We ran r2SCAN+rVV10//rev-vdW-DF2 on the reaction iPr-amd* → CH3CH(CH3)NCCH3* + CH3CH(CH3)N* on Al/Cu-terminated θ-CuAl2(101) (iPr-amd: N,N'-diisopropylacetamidinate) (remark: the same calculation in rev-vdW-DF2 missed its lab check) and found that its forward activation barrier from the adsorbed reactant is 1.37 eV. When the decomposition of SiH3CH3* to CH3* + SiH3* on Cl-covered Ni/Si-terminated NiSi(111) at 6.9 Cl/nm² (1.16 nm² surface supercell) is calculated with rev-vdW-DF2 (remark: this method missed its lab check on clean surfaces' barriers; the barrier may be too high, as the path starts above the reactants' lowest state; the saddle has no imaginary mode on a rigid slab; the layer rearranges into a higher form than its reference, and a lower one may exist), the forward activation barrier from the adsorbed reactant is 2.00 eV and the apparent activation barrier, referenced to the gas-phase reactant is 1.58 eV. When the reaction CH3CH2OH* → CH3CHOH* + H* on Mo(110) precovered with 10.7 CO per nm² (1.12 nm² cell) is calculated with optB88-vdW//rev-vdW-DF2 (remark: the same calculation in rev-vdW-DF2 missed its lab check on clean surfaces' barriers), the forward activation barrier from the adsorbed reactant is 1.35 eV and the apparent activation barrier, referenced to the gas-phase reactant is 0.88 eV. When the reaction Ti(CH3)Cp2* → TiCp2* + CH3* on Si/Ti-terminated Ti5Si3(0001) is calculated with r2SCAN+rVV10//rev-vdW-DF2 (remark: the same calculation in rev-vdW-DF2 missed its lab check; run without spin, with rev-vdW-DF2's change with spin added; the program warned about an electronic state; an adsorbate's ring lies on the surface, and has nearly left its metal), the forward activation barrier from the adsorbed reactant is 0.71 eV. When the reaction Ru(Me-amd)2(CO)* → Ru(Me-amd)(CO)* + Me-amd* on Al/Ru-terminated RuAl(110) (Me-amd: N,N'-dimethylacetamidinate) is calculated with rev-vdW-DF2 (remark: this method missed its lab check), the forward activation barrier from the adsorbed reactant is 0.63 eV. We ran rev-vdW-DF2 on the reaction Si3H8* → SiH3SiH2SiH2* + H* on Si-terminated PtSi(011) (axes b < a < c) precovered with 3.8 CH3 per nm² (1.58 nm² surface supercell) (remark: this method missed its lab check on clean surfaces' barriers) and found that its forward activation barrier from the adsorbed reactant is 0.39 eV, its activation energy of the reverse reaction from the separately adsorbed products is 1.73 eV and its TS energy shift, covered minus clean surface, gas-referenced is 0.06 eV. We ran RPBE//rev-vdW-DF2 on the reaction SiH3Cl* → SiH3* + Cl* on Si-terminated CoSi2(111) precovered with 3.6 CO per nm² (1.12 nm² surface supercell) (remark: the reactant is unbound in this method, so this means little) and found that its forward activation barrier from the adsorbed reactant is 1.09 eV. When the reaction NiCp(NO)* → Ni(Cp)* + NO* on Ni-terminated δ-Ni2Si(100) (axes b < a < c) precovered with 22.9 Ni per nm² (1.05 nm² surface supercell) is calculated with rev-vdW-DF2 (remark: this method missed its lab check on clean surfaces' barriers; the barrier may be too high, as the path starts above the reactants' lowest state; the program warned about an electronic state; only an estimate, as no saddle converged), the forward activation barrier from the adsorbed reactant is 0.46 eV, the apparent activation barrier, referenced to the gas-phase reactant is -3.33 eV and the TS energy shift, covered minus clean surface, gas-referenced is -1.00 eV. We ran RPBE//rev-vdW-DF2 on the reaction Rh(acac)(cod)* → Rh(cyclo[CCH2CH2CHCHCH2CH2CH])(acac)* + H* on Rh(211) precovered with 7.9 NH per nm² (1.78 nm² cell, acac: acetylacetonate, cod: 1,5-cyclooctadiene) (remark: the surface itself rearranges; the layer rearranges into a higher form than its reference, and a lower one may exist; the reactant is unbound in this method, so this means little) and found that its forward activation barrier from the adsorbed reactant is 2.08 eV. We ran optB88-vdW//rev-vdW-DF2 on the reaction RhCl(CO)2* → RhCl(CO)* + CO* on Al/Rh-terminated RhAl(110) precovered with 3.0 CH3CH(CH2)CH3 per nm² (1.01 nm² cell) (remark: the same calculation in rev-vdW-DF2 missed its lab check on clean surfaces' barriers) and found that its forward activation barrier from the adsorbed reactant is 0.31 eV, its apparent activation barrier, referenced to the gas-phase reactant is -2.85 eV and its TS energy shift, covered minus clean surface, gas-referenced is 0.26 eV. When AlHF* dissociation to AlF* + H* at the (111) surface of platinum is calculated with rev-vdW-DF2 (remark: this method missed its lab check; the saddle is mainly another motion than the bond's breaking), the forward activation barrier from the adsorbed reactant is 0.07 eV. We ran optB88-vdW//rev-vdW-DF2 on the dissociation of adsorbed HfHNCl into adsorbed HfHCl and N on Hf/N-terminated HfN(100) (remark: the same calculation in rev-vdW-DF2 missed its lab check) and found that its forward activation barrier from the adsorbed reactant is 3.02 eV. When the reaction CH3OH* → CH3* + OH* on Ru(10-15) precovered with 8.9 CO per nm² (1.35 nm² cell) is calculated with r2SCAN+rVV10//rev-vdW-DF2 (remark: the same calculation in rev-vdW-DF2 missed its lab check on clean surfaces' barriers; the layer rearranges into a higher form than its reference, and a lower one may exist; the search may have missed a lower arrangement of the layer), the forward activation barrier from the adsorbed reactant is 1.70 eV, the activation energy of the reverse reaction from the separately adsorbed products is 2.46 eV, the apparent activation barrier, referenced to the gas-phase reactant is 0.47 eV and the TS energy shift, covered minus clean surface, gas-referenced is 0.43 eV. When the reaction H2* → 2 H* on Al/Sc-terminated Al3Sc(111) precovered with 8.6 Cl per nm² (1.16 nm² surface supercell) is calculated with rev-vdW-DF2 (remark: this method missed its lab check on clean surfaces' barriers), the forward activation barrier from the adsorbed reactant is 0.56 eV, the activation energy of the reverse reaction from the separately adsorbed products is 1.08 eV and the apparent activation barrier, referenced to the gas-phase reactant is 0.50 eV. When the reaction Ir(cod)(Cp)* → Ir(cyclo[CCH2CH2CHCHCH2CH2CH])(Cp)* + H* on Ir(211) (cod: 1,5-cyclooctadiene) is calculated with r2SCAN+rVV10//rev-vdW-DF2 (remark: the same calculation in rev-vdW-DF2 missed its lab check; an adsorbate's ring lies on the surface, and has nearly left its metal; the barrier may be far too high, as the path may not begin at the reactant's lowest pose), the forward activation barrier from the adsorbed reactant is 1.11 eV. We ran rev-vdW-DF2 on the reaction AlH3(N(CH3)3)* → AlH3* + N(CH3)3* on Al/Ni-terminated NiAl(110) precovered with 0.6 iPr-amd per nm² (1.64 nm² cell, iPr-amd: N,N'-diisopropylacetamidinate) (remark: this method missed its lab check on clean surfaces' barriers; only an estimate, as no saddle converged) and found that its forward activation barrier from the adsorbed reactant is 0.66 eV and its apparent activation barrier, referenced to the gas-phase reactant is -1.24 eV.